Computed values

- Cs2LiAgBrCl3 (space group Pmm2): N12 (remark: doubtful: it includes the strain energy of another functional's geometry) E_mix (ref. Cs2LiAgBr4 and Cs2LiAgCl4, both P4mm) 3.637 meV/atom